First-principles data

When trigonal InMnVH6 (P312, no. 149) is calculated with PBEsol+DMFT, the max. long-lived d moment (PM state) is 0.967 μB and the largest instantaneous d-shell magnetic moment is 1.918 μB. When Ba3NP (P63/mmc) is calculated with optPBE-vdW, the orientationally averaged effective hole mass (harmonic average) is 0.300 m_0. We ran PBEsol on monoclinic Y5InN6 (P2/m, no. 10) (+1.6% biaxial strain in the (010) plane) and found that its mean atomic volume is 14 Å³ per atom. We ran AM05 on orthorhombic WRuCu2 (Ama2, no. 40) (remark: doubtful) and found that its D(E) averaged from about 0.2 eV below to about 0.2 eV above E_F is 0.668 states/eV per atom. When orthorhombic BaSrAlGe (Amm2, no. 38) is calculated with MS-B86bl, the mean atomic volume is 34 Å³ per atom. When monoclinic ZnNS3 (C2/m, no. 12) is calculated with HSE06+D3(BJ), the mean atomic volume is 17 Å³ per atom. When monoclinic Fr3AtI2Br3Cl3 (Cm, no. 8) is calculated with r2SCAN+D3(BJ)-ATM, the calculated band gap E_g is 2.3 eV. We ran LDA on monoclinic In2B2As3Sb (Cm, no. 8) and found that its D(E) averaged from about 0.4 eV below to about 0.4 eV above E_F is 0.183 states/eV per atom. When orthorhombic CdZnSe2 (Pmc21, no. 26) is calculated with MACE-MPA-0 (machine-learned potential) (remark: without LO-TO splitting), the maximum zone-center phonon frequency (no LO-TO splitting) is 196 1/cm. When Ti3Mo5 (Im-3m) is calculated with PET-OMat-S (machine-learned potential) (remark: without LO-TO splitting), the maximum zone-center phonon frequency (no LO-TO splitting) is 271 1/cm. We ran HSE06 on tetragonal Pb3Sn2SeTe4 (I4mm, no. 107) and found that its ΔE_f is -0.4 eV/atom. When tetragonal GaAl2P2Sb (I-4m2, no. 119) (-3.6% uniaxial strain along [001]) is calculated with r2SCAN, the unit-cell parameter a is 4.075 Å, the c lattice constant is 16.52 Å, the mass per unit volume is 3.721 g/cm³, the mean distance to the closest neighbouring atom is 2.428 Å, the smallest first-neighbour distance of antimony is 2.592 Å and the distance from Sb to its farthest first-shell neighbor is 2.592 Å. We ran PET-OMAD-S+D3(BJ) (machine-learned potential) on orthorhombic AlInSbBi (Pmm2, no. 25) (-1.6% biaxial strain in the (010) plane) and found that its lowest ω_opt(Γ) (< 0 if imaginary) is 30.58 1/cm. We ran PET-OMat-S (machine-learned potential) on cubic MnIrCoGe (F-43m, no. 216) and found that its arithmetic mean of the Voigt and Reuss shear moduli is 68.11 GPa, its modulus of elasticity (Hill average) is 182.2 GPa, its elastic stiffness constant C11 is 243.2 GPa, its elastic stiffness constant C12 is 158.1 GPa, its elastic stiffness constant C44 is 93.38 GPa and its ν_VRH is 0.337. When rhombohedral SrAl2P2 (R-3m, no. 166) is calculated with r2SCAN, the CBM effective mass is 0.36 m_0. We ran PET-OMAD-S (machine-learned potential) on tetragonal MgLi2SnTe4 (I-4, no. 82) (at 2 GPa) (remark: without LO-TO splitting) and found that its maximum zone-center phonon frequency (no LO-TO splitting) is 378 1/cm.